HSE06 run on tetragonal SrZrO3 (I4/mcm), Li on Sr's site (remark: further charges may be stable; The perfect crystal gains by a distortion that a defect or a carrier set off in another calculation, so it is probably unstable at 0 K, and these numbers are for the undistorted form) finished: (+/-) transition level above the valence band = 0.95 eV, (+/-) transition level below the conduction band = 4.28 eV